Computed values

Ga2Ni (space group #139) | r2SCAN | nearest neighbours (Ni–Ga): 2.40 Å
KDy(SO4)2·H2O (space group #14) | r2SCAN | nearest neighbours (H–O): 0.97 Å | nearest neighbours (S–O): 1.46 Å | nearest neighbours (Dy–O): 2.29 Å | nearest neighbours (K–O): 2.69 Å
ZrCa2F8 (space group #121) | r2SCAN | nearest neighbours (Zr–F): 2.02 Å | nearest neighbours (Ca–F): 2.19 Å
La2SeF4 (space group #166) | r2SCAN | nearest neighbours (La–F): 2.42 Å | nearest neighbours (La–Se): 3.21 Å
NiLa3Ge3 (space group #12) | r2SCAN | nearest neighbours (Ni–Ge): 2.47 Å | nearest neighbours (Ge–Ge): 2.66 Å | nearest neighbours (La–Ge): 3.06 Å
Zn5Mn2 (space group #15) | r2SCAN | nearest neighbours (Zn–Zn): 2.64 Å | nearest neighbours (Mn–Zn): 2.68 Å
CeLa3Cs4S8 (space group #166) | r2SCAN+rVV10 | nearest neighbours (Ce–S): 2.89 Å | nearest neighbours (La–S): 2.91 Å | nearest neighbours (Cs–S): 3.52 Å
Pd2Ba3Sb4 (space group #12) | r2SCAN+rVV10 | nearest neighbours (Pd–Sb): 2.65 Å | nearest neighbours (Ba–Sb): 3.52 Å
BiAc2N (space group #129) | r2SCAN+rVV10 | nearest neighbours (Ac–N): 2.38 Å | nearest neighbours (Ac–Bi): 3.53 Å
NiFeZrHf (space group #216) | r2SCAN | nearest neighbours (Hf–Fe): 2.76 Å | nearest neighbours (Zr–Fe): 2.76 Å | nearest neighbours (Zr–Ni): 2.76 Å
MgNi5 (space group Cmmm) | r2SCAN | nearest neighbours (Ni–Ni): 2.43 Å | nearest neighbours (Mg–Ni): 2.52 Å
GaZn3Zr3 (space group #44) | r2SCAN | nearest neighbours (Zn–Ga): 2.46 Å | nearest neighbours (Zn–Zn): 2.47 Å | nearest neighbours (Zr–Zn): 2.87 Å | nearest neighbours (Zr–Ga): 2.93 Å
K3TlBe2F8 (space group P-3m1) | r2SCAN | nearest neighbours (Be–F): 1.52 Å | nearest neighbours (K–F): 2.45 Å | nearest neighbours (Tl–F): 2.70 Å
Co5HoP3 (space group #62) | r2SCAN | nearest neighbours (Co–P): 2.13 Å | nearest neighbours (Ho–P): 2.77 Å
Ba3SiN3 (space group #64) | r2SCAN+rVV10 | nearest neighbours (Si–N): 1.75 Å | nearest neighbours (Ba–N): 2.60 Å
Cs3Dy3HfS8 (space group R-3m) | r2SCAN+rVV10 | nearest neighbours (Hf–S): 2.58 Å | nearest neighbours (Dy–S): 2.72 Å | nearest neighbours (Cs–S): 3.45 Å
Ga2Pt4Sr (space group #136) | r2SCAN | nearest neighbours (Pt–Ga): 2.55 Å | nearest neighbours (Sr–Ga): 3.05 Å
Sr2AcReO6 (space group P-1) | r2SCAN | nearest neighbours (Re–O): 1.95 Å | nearest neighbours (Ac–O): 2.44 Å | nearest neighbours (Sr–O): 2.50 Å
GaIn3Au4Sr2 (space group #115) | r2SCAN | nearest neighbours (Au–In): 2.71 Å | nearest neighbours (Au–Ga): 2.72 Å | nearest neighbours (Sr–In): 3.58 Å
TiNi2Li3O6 (space group #12) | r2SCAN+U | nearest neighbours (Ti–O): 1.96 Å | nearest neighbours (Ni–O): 1.97 Å | nearest neighbours (Li–O): 2.09 Å
PuRhF6 (space group #148) | r2SCAN | nearest neighbours (Rh–F): 1.99 Å | nearest neighbours (Pu–F): 2.28 Å
Ir4Y2GeSi3 (space group #115) | r2SCAN | nearest neighbours (Ir–Si): 2.35 Å | nearest neighbours (Ir–Ge): 2.45 Å | nearest neighbours (Y–Ir): 3.13 Å
linarite (PbCuSO6H2) | r2SCAN+U+rVV10 | nearest neighbours (H–O): 0.97 Å | nearest neighbours (S–O): 1.47 Å | nearest neighbours (Cu–O): 1.92 Å | nearest neighbours (Pb–O): 2.35 Å
Sc2TeO6 (space group #136) | r2SCAN | nearest neighbours (Te–O): 1.92 Å | nearest neighbours (Sc–O): 2.09 Å